DFT results

Task: estimate the r2SCAN result for RbAg2F3 (No. 59).
Answer: mean Bader charge on rubidium atoms 0.89 e, mean Bader charge on silver atoms 0.72 e and mean Bader charge on fluorine atoms -0.78 e

Q: What does r2SCAN give for Y8NSe4S3 (R-3m)?
A: The absorptive part of the interband relative permittivity at 3 eV is 2.8 and the absorptive part of the interband relative permittivity at 5 eV is 6.1.

Q: What does r2SCAN+rVV10 give for K2CdZr3S8 (R3m)?
A: The m_e* is 0.95 m_e.

Q: What does r2SCAN shifted to the HSE06 gap give for Ba7Ti(BO3)6 (No. 148)?
A: The direct absorption onset at α = 1 μm⁻¹ is 4.38 eV, the computed optical absorption onset relative to E_g is 0.02 eV, the direct absorption onset at α = 10 μm⁻¹ is 4.44 eV, the α at 589 nm (direct transitions only) is 0.00 per μm and the ideal solar cell efficiency η (thickness L = 0.5 μm, direct absorption) is 0.0 %.

Task: estimate the r2SCAN result for Sc3Pt2Ga (P4/mmm).
Answer: 3d-projected electron count per Sc site in the occupied bands 1.8, band center ε_3d − E_F of occupied Sc states -2.75 eV, 5d-projected electron count per Pt site in the occupied bands 9.0, band center ε_5d − E_F of occupied Pt states -3.88 eV, 4s-projected electron count per Ga site in the occupied bands 1.3 and band center ε_4s − E_F of occupied Ga states -6.81 eV

Q: What does r2SCAN give for Y3AgGa2 (P-3m1)?
A: The real permittivity ε′ at 633 nm is 2.3 and the ε_2 at 633 nm is 22.

Q: What does r2SCAN shifted to the HSE06 gap give for Tl3NpF8 (Pm-3m)?
A: The α at 589 nm (direct transitions only) is 0.00 per μm and the ideal solar cell efficiency η (thickness L = 0.5 μm, direct absorption) is 13.5 %.

Q: What does r2SCAN+rVV10 give for C20H24N4O8 (No. 2)?
A: The mean Bader charge on carbon atoms is 0.49 e, the mean Bader charge on hydrogen atoms is 0.23 e, the mean Bader charge on oxygen atoms is -1.26 e and the mean Bader charge on nitrogen atoms is -1.36 e.

Task: estimate the r2SCAN result for La4Cu (No. 87).
Answer: bulk resistivity times mean free path along the axis where the product is largest 19.6 ×10⁻¹⁶ Ω m²

Q: What does r2SCAN give for Bi2O2S (No. 58)?
A: The second-order elastic constant C44 is 15.8 GPa, the second-order elastic constant C55 is 33.0 GPa and the second-order elastic constant C66 is 31.3 GPa.

Task: estimate the r2SCAN+rVV10 result for Cs2BaCdCl6 (Fm-3m).
Answer: heat of formation -2.25 eV atom⁻¹

Task: estimate the r2SCAN result for BaZn2(AsO4)2 (R-3).
Answer: E_hull 13 meV atom⁻¹, cohesive energy per atom 4.45 eV atom⁻¹ and density ρ 5.32 g/cm3

Task: estimate the r2SCAN+rVV10 result for RbYAuTe3 (No. 63).
Answer: reflection dip wavelength λ_dip 680 nm and R at the reflectance dip 14 %

Q: What does r2SCAN give for CaPd6Ag6 (No. 71)?
A: The mean Bader charge on calcium atoms is 1.49 e, the mean Bader charge on palladium atoms is -0.28 e and the mean Bader charge on silver atoms is 0.03 e.

Task: estimate the r2SCAN result for Y3Co3Cu (Cmcm).
Answer: minimum Co–Co interatomic distance 2.30 Å, nearest-neighbour bond length d(Co–Cu) 2.49 Å and nearest-neighbour bond length d(Y–Co) 2.81 Å

Q: What does r2SCAN+U+rVV10 shifted to the HSE06 gap give for LiMnI3 (No. 12)?
A: The direct absorption onset at α = 1 μm⁻¹ is 4.37 eV, the computed optical absorption onset relative to E_g is 0.18 eV, the direct absorption onset at α = 10 μm⁻¹ is 4.61 eV, the α at 589 nm (direct transitions only) is 0.00 per μm and the ideal solar cell efficiency η (thickness L = 0.5 μm, direct absorption) is 0.0 %.

Task: estimate the r2SCAN result for Ca2Pd3Al (No. 166).
Answer: N(E_F) 0.41 per eV per atom

Task: estimate the r2SCAN result for Fe25Si9 (P-3).
Answer: density ρ 6.99 g/cm3

Task: estimate the r2SCAN result for Sr2Mg3Zn4Al (P-4m2).
Answer: reflection dip wavelength λ_dip 500 nm and R at the reflectance dip 50 %

Q: What does r2SCAN give for Eu2Ta2O7Cl2 (No. 12)?
A: The 2p-projected electron count per O site in the occupied bands is 4.9, the centroid of the occupied O 2p PDOS (E_VBM = 0) is -2.44 eV, the 3p-projected electron count per Cl site in the occupied bands is 5.4 and the centroid of the occupied Cl 3p PDOS (E_VBM = 0) is -1.56 eV.

Q: What does r2SCAN give for Ni2SbTe3 (No. 12)?
A: The second-order elastic constant C46 is -4.5 GPa.

Q: What does r2SCAN give for ScZrCd6 (No. 187)?
A: The mean Bader charge on scandium atoms is 1.44 e, the mean Bader charge on zirconium atoms is 1.27 e and the mean Bader charge on cadmium atoms is -0.45 e.

Q: What does r2SCAN+rVV10 give for AlTa4Te6Se2 (No. 44)?
A: The abs(m_spin) on Ta (SOC) is 0.14 μB and the net spin magnetisation including spin-orbit coupling is 0.96 μB per formula unit.

Q: What does r2SCAN+rVV10 give for NaPaBrCl4 (No. 12)?
A: The centroid of the occupied Cl 3p PDOS (E_VBM = 0) is -3.91 eV.